First-principles data

We ran harmonic transition-state theory on optB88-vdW//rev-vdW-DF2 on the reaction SiH4* + F* → SiH3* + HF* on Si-terminated IrSi(011) (axes b < a < c) precovered with 5.1 F per nm² (in-plane cell area 1.57 nm²) (remark: the same calculation in rev-vdW-DF2 missed its lab check on clean surfaces' barriers; an adsorbed state may be short-lived; it may split as it lands; the surface itself rearranges; the layer rearranges into a higher form than its reference, and a lower one may exist; the barrier may be too high, as the path starts above the reactants' lowest state; DFT didn't follow the whole path) and found that its log10 of the forward rate constant in s⁻¹ (200 °C, per site at unit coverages) is -1.1, its log10 of the forward rate constant in s⁻¹ (300 °C, per site at unit coverages) is 1.2 and its log10 of the forward rate constant in s⁻¹ (400 °C, per site at unit coverages) is 2.8.

We ran harmonic transition-state theory on RPBE//rev-vdW-DF2 on Co(tmeda)Cl₂* + Si* → Co(tmeda)Cl* + SiCl* over Co(0001) (tmeda: tetramethylethylenediamine) (remark: a bond is so stretched that an adsorbate may be little more than its pieces; close to its periodic image, so may depend on the cell's size; only an estimate, as no saddle converged; further bonds break past the saddle) and found that its log10 of the forward rate constant in s⁻¹ (200 °C, per site at unit coverages) is 8.3, its log10 of the forward rate constant in s⁻¹ (300 °C, per site at unit coverages) is 9.2 and its log10 of the forward rate constant in s⁻¹ (400 °C, per site at unit coverages) is 9.8.